Crystal & Space group & Case & Theory & Remark & Energy of substitution [eV] \\
\hline
ordered NbAs$_{0.75}$P$_{0.25}$ & Cm & antimony incorporated on the phosphorus sublattice, 1 in 6 & r2SCAN & - & 2.31 \\
Hf$_2$CH & R-3m & oxygen incorporated on the carbon sublattice, 1 in 7 & PBE & doubtful: it includes the strain energy of another functional's geometry & -2.51 \\
As$_3$HfSeZr & Cmm2 & silicon incorporated on the arsenic sublattice (5-fold site), under +3% of biaxial strain in the (110) plane (on the ordered crystal's own axes), 1 in 12 & r2SCAN & doubtful: it includes the strain energy of another functional's geometry & 1.69 \\
C$_6$Si$_5$Sn & R3 & gallium incorporated on the tin sublattice, 1 in 4 & PET-OMat-S+D3(BJ) (machine-learned potential) & - & -0.56 \\
MgCd2ZnO4 & P3m1 & Sb substituting for Mg, 1 in 4 & r2SCAN & doubtful: it includes the strain energy of another functional's geometry & 4.19 \\
Ge$_3$Ni$_4$Pt$_4$Si$_5$ & Pm & iron incorporated on the nickel sublattice (next to 4 Pt and 6 Si), 1 in 8 & PBE & doubtful: it includes the strain energy of another functional's geometry & 0.15 \\
silicon(IV) sulfide (SiS$_2$) & P2$_1$/c & boron incorporated on the silicon sublattice, 1 in 12 & PBEsol+D3(BJ) & doubtful: it includes the strain energy of another functional's geometry & 2.11 \\
ordered Ga$_{0.5}$Al$_{1.5}$O$_3$ & R3 & zinc incorporated on the aluminum sublattice (site 1 of 3), 1 in 12 & SevenNet-0+D3(BJ) (machine-learned potential) & - & 5.66 \\
HfTiO4 & Pmma & Nb substituting for Ti, 1 in 4 & r2SCAN & - & 1.47 \\
ordered SnSe$_{0.5}$S$_{1.5}$ & R-3m & chlorine incorporated on the sulfur sublattice, 1 in 12 & PBE & - & -0.58 \\
ordered In$_{0.5}$Al$_{0.5}$N & P3m1 & cadmium incorporated on the aluminum sublattice, 1 in 9 & MACE-MPA-0+D3(BJ) (machine-learned potential) & - & 3.94 \\
lanthanum nickel tin silicide LaNi$_2$SnSi & I4mm & arsenic incorporated on the silicon sublattice, 1 in 5 & PBEsol & doubtful: it includes the strain energy of another functional's geometry & -0.31 \\
ordered Cd$_{0.75}$Zn$_{0.25}$Se & P-43m & silver incorporated on the zinc sublattice, 1 in 4 & PET-OMAD-S+D3(BJ) (machine-learned potential) & - & 1.70 \\
magnesium zinc oxide MgZn$_2$O$_3$ & Pmm2 & nitrogen incorporated on the oxygen sublattice (site 4 of 4), 1 in 24 & MACE-MPA-0+D3(BJ) (machine-learned potential) & - & 4.82 \\
barium platinum silicide BaPtSi$_3$ & I4mm & rubidium incorporated on the barium sublattice, 1 in 5 & r2SCAN+SOC & doubtful: it includes the strain energy of another functional's geometry & 2.32 \\
cadmium mercury zinc sulfide Cd$_2$HgZn$_2$S$_5$ & R3m & copper incorporated on the zinc sublattice (site 2 of 2), 1 in 8 & MACE-MPA-0 (machine-learned potential) & - & 1.30 \\